First-principles data

transition-state theory on rev-vdW-DF2//r2SCAN+rVV10 gives the reaction C2H5S* + H2 → EtSH + H* at a full inhibitor layer of ethanethiol (bound by EtSH + OH* → C2H5S* + H2O; 4.5 per nm²) on amorphous Al2O3 with 7.2 OH per nm² (1.11 nm² cell, gas at 10 Pa) (remark: r2SCAN+rVV10 missed its lab check on layers' densities and losses; one patch of a glass that a learned potential made; the slab has a lower form) an Ea,des of the gaseous product at 250 °C (Arrhenius) of 0.56 eV and a log10 k_des (k_des in s⁻¹) for the gaseous product at 250 °C of 11.2. transition-state theory on HSE06-D3(BJ)//r2SCAN+rVV10 gives the reaction OH* + CF3COOH → O2CCF3* + H2O on amorphous SiO2 with 4.1 OH per nm² (1.45 nm² cell, gas at 10 Pa) (remark: not checked against measurements; one patch of a glass that a learned potential made; the slab has a lower form) an Ea,des of the gaseous product at 250 °C (Arrhenius) of 0.53 eV and a log10 k_des (k_des in s⁻¹) for the gaseous product at 250 °C of 10.6. transition-state theory on HSE06-D3(BJ)//r2SCAN+rVV10 predicts that the reaction N-H* + HfCl4 → N-HfCl3* + HCl at a full inhibitor layer of methanesulfonic acid (bound by MeSO3H + NH2* → CH3SO3* + NH3; 3.4 per nm²), less one molecule per cell, on amorphous Si3N4 with 4.3 NH2 and 4.3 NH per nm² (1.16 nm² cell, gas at 10 Pa) (remark: not checked against measurements; its edge-sharing tetrahedra may be unusually reactive; one patch of a glass that a learned potential made; the slab has a lower form; with estimated vibrations) has an Ea,des of the gaseous product at 250 °C (Arrhenius) of 0.42 eV and a log10 k_des (k_des in s⁻¹) for the gaseous product at 250 °C of 11.7. transition-state theory on rev-vdW-DF2//r2SCAN+rVV10 predicts that the reaction C6H17N2Si* + H2 → SiMe2(NMe2)2 + H* at a full inhibitor layer of bis(dimethylamino)dimethylsilane (bound by SiMe2(NMe2)2 → SiC6H17N2* + ½ H2; 0.7 per nm²) on clean Co(0001) (lateral cell area 1.47 nm², under 10 Pa of gas) (remark: r2SCAN+rVV10 missed its lab check on layers' densities and losses) has an Ea,des of the gaseous product at 250 °C (Arrhenius) of 1.11 eV and a log10 k_des (k_des in s⁻¹) for the gaseous product at 250 °C of 9.8. transition-state theory on r2SCAN+rVV10 gives the reaction [C4H9S]* + Ru(tmm)(CO)3 → [C4H9S]Ru(tmm)(CO)2* + CO (Ru(tmm)(CO)3 = tricarbonyl(trimethylenemethane)ruthenium) at a full inhibitor layer of butanethiol (bound by BuSH + OH* → C4H9S* + H2O; 2.7 per nm²), less one molecule per cell, on amorphous TiO2 with 4.1 OH per 100 Å² of surface (lateral cell area 1.46 nm², under 10 Pa of gas) (remark: not checked against measurements; one patch of a glass that a learned potential made; with estimated vibrations) an Ea,des of the gaseous product at 250 °C (Arrhenius) of 0.18 eV, a log₁₀ of the Arrhenius prefactor for desorption of the gaseous reaction product, in s⁻¹, at 250 °C of 14.3 and a log10 k_des (k_des in s⁻¹) for the gaseous product at 250 °C of 12.6. transition-state theory on optB88-vdW//r2SCAN+rVV10 gives the reaction C4H10N* + H2O → BuNH2 + OH* at a full inhibitor layer of butylamine (bound by BuNH2 → C4H10N* + ½ H2; 6.1 per nm²) on clean Cu(111) (lateral cell area 1.48 nm², under 10 Pa of gas) (remark: r2SCAN+rVV10 missed its lab check on layers' densities and losses; with estimated vibrations) an Ea,des of the gaseous product at 250 °C (Arrhenius) of 0.70 eV and a log10 k_des (k_des in s⁻¹) for the gaseous product at 250 °C of 12.2. transition-state theory on optB88-vdW//r2SCAN+rVV10 predicts that the reaction Si-H* + TiI4 → Si-I* + TiHI3 on Si(100)-(2×1) with two H per dimer, one on each dimer atom (lateral cell area 1.18 nm², under 10 Pa of gas) (remark: not checked against measurements) has an Ea,des of the gaseous product at 250 °C (Arrhenius) of 0.63 eV and a log10 k_des (k_des in s⁻¹) for the gaseous product at 250 °C of 12.4. transition-state theory on optB88-vdW//r2SCAN+rVV10 predicts that the reaction O-H* + MoCl5 → O-MoCl4* + HCl on OH-covered Cu2O(100) (5.6 bridging OH per nm²), a model for native Cu oxide (lateral cell area 1.43 nm², under 10 Pa of gas) (remark: not checked against measurements) has an Ea,des of the gaseous product at 250 °C (Arrhenius) of 0.35 eV and a log10 k_des (k_des in s⁻¹) for the gaseous product at 250 °C of 12.3. transition-state theory on rev-vdW-DF2//r2SCAN+rVV10 gives the reaction OH* + ethanedithiol → C2H5S2* + H2O (ethanedithiol = 1,2-ethanedithiol) on amorphous HfO2 with 6.7 OH per nm² (1.19 nm² cell, gas at 10 Pa) (remark: not checked against measurements; one patch of a glass that a learned potential made; the product isn't quite the equation's) an Ea,des of the gaseous product at 250 °C (Arrhenius) of 0.38 eV and a log10 k_des (k_des in s⁻¹) for the gaseous product at 250 °C of 13.0. transition-state theory on optB88-vdW//r2SCAN+rVV10 gives the reaction OH* + AcOH → OAc* + H2O (AcOH = acetic acid) on disordered RuO2 on Ru(0001) with an OH density of 3.8 nm⁻² (ruthenium native-oxide model) (lateral cell area 1.57 nm², under 10 Pa of gas) (remark: not checked against measurements; an upper limit; its electronic state is in doubt; one patch of a glass that a learned potential made; the path is probably at a poor site) an Ea,des of the gaseous product at 250 °C (Arrhenius) of 0.77 eV and a log10 k_des (k_des in s⁻¹) for the gaseous product at 250 °C of 9.0. transition-state theory on HSE06-D3(BJ)//r2SCAN+rVV10 predicts that the reaction O-H* + MoO2Cl2 → O-MoO2Cl* + HCl on W native oxide, modeled as a-WO3 with 4.1 OH/nm² (lateral cell area 1.46 nm², under 10 Pa of gas) (remark: not checked against measurements; one patch of a glass that a learned potential made; other bonds change too) has an Ea,des of the gaseous product at 250 °C (Arrhenius) of 0.32 eV and a log10 k_des (k_des in s⁻¹) for the gaseous product at 250 °C of 12.8. transition-state theory on optB88-vdW//r2SCAN+rVV10 predicts that the reaction [CH3O]* + Ru(tmm)(CO)3 → [CH3O]Ru(tmm)(CO)2* + CO (Ru(tmm)(CO)3 = tricarbonyl(trimethylenemethane)ruthenium) at a full inhibitor layer of trimethoxy(propyl)silane (bound by Si(nPr)(OMe)3 → SiC5H13O2* + CH3O*; 1.7 per nm²), less one molecule per cell, on clean TiN (100) facet (lateral cell area 1.78 nm², under 10 Pa of gas) (remark: not checked against measurements; with estimated vibrations) has an Ea,des of the gaseous product at 250 °C (Arrhenius) of 0.34 eV and a log10 k_des (k_des in s⁻¹) for the gaseous product at 250 °C of 12.5.